Simulation summary

rhodium(III) oxide(II); r2SCAN meta-GGA; formation energy from the elements -0.89 eV/atom; vs observed: Rh2O3 (phase not stated): formation enthalpy = -383 kJ/mol (298 K)
trigonal W3Ni2CaBa6O18 in P-3m1; r2SCAN meta-GGA; formation energy from the elements -2.77 eV/atom